DFT results

According to r2SCAN, interstitial N at the Si core of the Lomer edge dislocation in SiC [F-43m] (Burgers vector 1/2⟨110⟩, line along ⟨110⟩, glide plane (001), core structure: 5/7 ring, one defect per 12.3 Å of line) (remark: not checked against measurements; the crystal between the cell's cores is strongly sheared) has a transition level above the bulk valence band (+3/0, at the core) of 0.69 eV, a transition level above the bulk valence band (0/-1, at the core) of 1.38 eV, a transition level above the bulk valence band (+3/+1, in the bulk) of 0.54 eV and a transition level above the bulk valence band (+1/0, in the bulk) of 0.74 eV. At the r2SCAN level, N-site S at an a-type TED in AlN [P6<sub>3</sub>mc, #186] (Burgers vector 1/3⟨11-20⟩, line along [0001], glide plane (1-100), core structure: 4 ring, one defect per 10.0 Å of line) (remark: not checked against measurements) shows a transition level above the bulk valence band (+1/0, at the core) of 2.71 eV. According to r2SCAN, Nb on Si's site at the 90° Shockley partial in Si [Fd-3m] (Burgers vector 1/6⟨112⟩, line along ⟨110⟩, glide plane (111), core structure: glide set, with the double-period reconstruction, one defect per 15.4 Å of line) (remark: not checked against measurements) has a transition level above the bulk valence band (0/-1, at the core) of 0.51 eV, a transition level above the bulk valence band (+1/0, in the bulk) of 0.21 eV and a transition level above the bulk valence band (0/-1, in the bulk) of 0.39 eV. At the r2SCAN level, Au substituting for Ga at an undissociated screw dislocation in GaAs [F-43m, #216] (Burgers vector 1/2⟨110⟩, line along ⟨110⟩, core structure: glide set, reconstructed with a double period, one defect per 16.0 Å of line) (remark: not checked against measurements) shows a transition level above the bulk valence band (0/-1, at the core) of 0.54 eV, a transition level above the bulk valence band (+1/0, in the bulk) of 0.02 eV, a transition level above the bulk valence band (0/-1, in the bulk) of 0.27 eV and a transition level above the bulk valence band (-1/-2, in the bulk) of 0.57 eV.